First-principles data

compound	space group	system	functional	remark	result
the reaction Al(CH3)3Cl* + Rh(CO)2* → Al(CH3)2Cl* + Rh(CH3)(CO)2* on Rh(111)	-	-	r²SCAN+rVV10//rev-vdW-DF2	this method puts whole depositions too far uphill; a pose with a barely broken bond is lower; the slab's lower magnetic state isn't used	reaction energy with each species adsorbed separately -1.36 eV
AlN (10-10) face with all top aluminum sites singly occupied by NH2 and all top nitrogen sites singly occupied by hydrogen	-	surface N atom (bonded to 2 H and Al, and to Hf of the adsorbate; 0.1 Å above the adsorbate-free surface's top heavy atom) beside the adsorbed product of the step N-H* + HfCl4 → N-HfCl3* + HCl, surface coverage 1.08 nm⁻²	PBEsol ΔSCF on r²SCAN+rVV10 geometries	its lab check passed, but had no case like this; the product may have lower forms	N 1s XPS peak position on a binding-energy scale zeroed at the adsorbate-free surface's vacuum level and calibrated with one measured line 402.81 eV; N 1s chemical shift referenced to the substrate's own N 1s line 1.87 eV
gas-phase elimination of atomic oxygen from SnO(OH)2⁺ yielding Sn(OH)2⁺	-	-	ωB97M-V//ωB97X-D3(BJ)	not checked against measurements	energy change on dissociation at 0 K 2.18 eV
tetragonal P42/nmc Hf0.5Zr0.5O2 with In and Ta substituting 6.25% and 6.25% of the cations, respectively	-	fully relaxed, single Hf14Zr14In2Ta2O64 SQS	PBEsol	not checked against measurements	calculated electronic band gap (counting any defect levels) 3.78 eV
β-Si3N4(0001) slab terminated by 6.0 NH2 and 6.0 NH per square nanometer of surface	-	C atom (in C7H9Ru; bonded to 3 C and Ru) of the adsorbed product of the step N-H* + Ru(EtCp)2 → N-Ru(EtCp)* + EtCpH, surface coverage 0.67 nm⁻²	PBEsol ΔSCF on r²SCAN+rVV10 geometries	its lab check passed, but had no case like this; the product may have lower forms	C 1s XPS peak position on a binding-energy scale zeroed at the adsorbate-free surface's vacuum level and calibrated with one measured line 289.08 eV
gaseous GeH3Et	-	name: ethylgermane	ωB97M-V without VV10//ωB97X-D3(BJ)	not checked against measurements	rotationally averaged electronic polarisability in the static limit 8.84 Å3
B1 MgO	-	Al_Mg defect, +1 charge state, excluding phonon scattering by free carriers	PBEsol (partly with r²SCAN force constants) + T-matrix and Boltzmann transport	the same calculation in r2SCAN missed its lab check on dopants that give free carriers; the defect's scattering is probably a little low	concentration of defects at which the phonon thermal conductivity at 300 K falls by 10% 1.2e+20 cm⁻³
Hf2Si	#140	Hf-Si divacancy	RPBE + transition-state theory with r²SCAN vibrations	the same calculation in r2SCAN missed its lab check on diffusion in compounds; a lower path may exist	lg D of the defect itself, ⊥ c, 300 °C, D in cm² s⁻¹ -16.2
a free-standing (010) film of 8 cation layers cut from polar orthorhombic (Pmn21) HfO2	-	indexed on a 3.4 × 5.1 × 3.8 Å cell, bare	r²SCAN on r²SCAN+rVV10 geometries	not checked against measurements; it may have no barrier to the lower form; only metastable	γ_surf (mean of both faces) 0.99 J m⁻²; ΔE vs. bulk monoclinic (P21/c) 323.6 meV per cation; abs(E_vac(top face) − E_vac(bottom face)) 0.01 eV
RuSi	#221	B_i defect, energetically preferred site, B with 2 Si and 4 Ru neighbors	r2SCAN	rough, from a coarse k-mesh	trace of the relaxation volume tensor 12.0 Å3
amorphous SiO2 with 4.1 Si-CH3 groups/nm²	-	C atom (in a molecule with no bond to the surface; bonded to 3 F and C; one of 2 alike) of intact adsorbed hexafluoroacetylacetone (enol), surface coverage 0.69 nm⁻²	r²SCAN on r²SCAN+rVV10 geometries	one small patch, and a learned potential made the glass; at best metastable, as a reacted form is lower	initial-state Bader charge of C (no core hole) 1.86 e; QTAIM charge of C in the presence of the core hole, including the hole's charge 0.92 e; ΔN_Bader of the adsorbate (core-hole state minus ground state, overestimates charge transfer) 0.05; spread of the C 1s initial-state shifts across like atoms (highest minus lowest) 0.32 eV
H abstraction from adsorbed BH2OC(CF3)(CHC(CF3)(O)), giving BHOC(CF3)(CHC(CF3)(O))* + H*, on Ir(211)	-	-	harmonic transition-state theory on RPBE//rev-vdW-DF2	a bond is so stretched that an adsorbate may be little more than its pieces; the barrier may be far too high, as the path may not begin at the reactant's lowest pose	lg(k_fwd/s⁻¹) at 200 °C 2.5; lg(k_fwd/s⁻¹) at 300 °C 4.3; lg(k_fwd/s⁻¹) at 400 °C 5.5
Hf(NMe2)4 adsorbed on GaN(0001), with OH on three in four of the top Ga atoms and H2O on the rest	-	coverage 0.95 × 10¹⁴ cm⁻², molecular state	r²SCAN+rVV10	not checked against measurements; the slab has an unscreened polarization field; the surface is metastable, as it has a lower form; at best metastable, as a reacted form is lower in r2SCAN+rVV10	E_ads (negative for stable adsorption) -0.82 eV
t-ZrO2:La (P42/nmc) with 6.25% La on the cation sublattice and 1.56% charge-compensating V_O on the O sublattice	-	on a (111) polar-phase template at -1% epitaxial strain, in its own energetically favored orientation, one Zr30La2O63 quasirandom configuration	r²SCAN+rVV10	this method missed its lab check; functionals disagree widely	tr(ε^S)/3 (static, relative) 91.3; clamped out-of-plane static dielectric constant, with the fourfold axis tilted about 55° from the normal 135.8; lowest principal low-frequency permittivity at constant strain, electronic plus ionic 21.3; second-largest principal static permittivity at constant strain 51.7; highest principal static relative permittivity at constant strain 201.0
adsorbed Pd monomer on fully H-capped Si(111) (one H per topmost Si)	-	surface reaction allowed	HSE06+D3(BJ)//r²SCAN+rVV10	the same calculation in r2SCAN+rVV10 missed its lab check; it reacts with the surface, and a lower structure may well be missing	energy gain on adsorption of an isolated atom, E(slab) + E(free atom) − E(adatom/slab) 3.04 eV
gas-phase ion-pair formation e⁻ + SiH(NHMe) → Si(NHMe)⁺ + H⁻ + e⁻	-	-	r²SCAN-D4//ωB97X-D3(BJ)	not checked against measurements	thermochemical threshold at 0 K 9.21 eV